Computed values

crystal	system	method	remark	E_seg relative to the same defect in bulk MoSi2 (negative = bound) [eV]
diffusion of the Mo self-interstitial along the coincidence interface of tetragonal MoSi2(110) with Ti-terminated TiN(111)	surface cell ratio 4:9, misorientation 0.1°, ε1 = 0.9% and ε2 = 0.6% in TiN	RPBE	the same calculation in r2SCAN missed its lab check; an idealized interface; may depend on the cell's width; the defect's lowest form includes an antisite, and might come apart	-2.65